According to HSE06, a P(O) center in baddeleyite-type hafnium oxide (charge 0, spin 1/2, on the O site with 3 Hf at a mean 2.08 Å, about C1 symmetry, nucleus: O with 3 Hf at 2.02 to 2.25 Å, 2.63 Å from the atom with the most spin) (remark: this charge is never the stable one) has an isotropic ¹⁷O hyperfine coupling a of -16.9 MHz, an axial ¹⁷O hyperfine coupling b (A∥ = a + 2b) of -9.98 MHz, a quadrupole coupling eQVzz/h of ¹⁷O of 0.78 MHz, a field-gradient asymmetry η of 0.49, a net spin on the atom (in its Voronoi cell) of 0.062 electrons and a net s spin on the atom (in its PAW sphere) of 0.002 electrons.

According to PBEsol on HSE06 geometries, Al on Si's site next to As on Si's site in α-quartz SiO2 (P3221) (charge -1, spin 1/2, about C1 symmetry, nucleus: O with 1 Si at 1.61 Å and 1 As at 1.75 Å, 1.75 Å from the atom with the most spin) (remark: this charge is never the stable one) has an isotropic ¹⁷O hyperfine coupling a of -34.2 MHz, an axial ¹⁷O hyperfine coupling b (A∥ = a + 2b) of -7.85 MHz, a quadrupole coupling eQVzz/h of ¹⁷O of -7.15 MHz and a net spin on the atom (in its Voronoi cell) of 0.047 electrons.